DFT (PBEsol) gives CsSr5N10 in P4/mmm a net magnetic moment μ of 0.00 μB/atom. r2SCAN meta-GGA gives V$_{8}$TlSe$_{14}$S$_{2}$ in Pmm2 a net magnetic moment μ of 0.00 μB/atom. r2SCAN+U+rVV10 predicts that CuNaO$_{2}$ in Pmmn has a net magnetic moment μ of 0.00 μB/atom. r2SCAN meta-GGA gives TcAl$_{7}$Ag$_{8}$F$_{32}$ in P$\bar{1}$ a net magnetic moment μ of 0.08 μB/atom. r2SCAN meta-GGA predicts that Nb$_{2}$AlLa$_{2}$Na$_{2}$O$_{10}$ in I4/mmm has a net magnetic moment μ of 0.00 μB/atom. HSEsol predicts that PdCd$_{7}$Ag$_{16}$Si$_{8}$Se$_{24}$S$_{8}$ in Cm has a net magnetic moment μ of 0.00 μB/atom. HSEsol gives Pa$_{3}$LiO$_{8}$ in Pm$\bar{3}$m a net magnetic moment μ of 0.00 μB/atom. r2SCAN meta-GGA gives CaPbMg14Te16 in Pmm2 a net magnetic moment μ of 0.00 μB/atom. r2SCAN meta-GGA predicts that BeSi$_{34}$B$_{2}$C$_{36}$ in Cm has a net magnetic moment μ of 0.00 μB/atom. DFT-LDA gives ZnIrZr in Cmcm a net magnetic moment μ of 0.00 μB/atom. r2SCAN meta-GGA predicts that YZr2N3 in I4/mmm has a net magnetic moment μ of 0.00 μB/atom. r2SCAN meta-GGA predicts that LaAs3O9 in C2221 has a net magnetic moment μ of 0.00 μB/atom. HSE06 hybrid DFT predicts that AlLaBa$_{2}$O$_{5}$ in Pbcm has a net magnetic moment μ of 0.00 μB/atom. r2SCAN meta-GGA predicts that RuLa$_{3}$SbSiO$_{2}$Br in P4/nmm has a net magnetic moment μ of 0.00 μB/atom. HSEsol predicts that Ag7In24GeBAs16Se15 in Cm has a net magnetic moment μ of 0.00 μB/atom. r2SCAN meta-GGA gives Pb2TiOF6 in P1 a net magnetic moment μ of 0.00 μB/atom.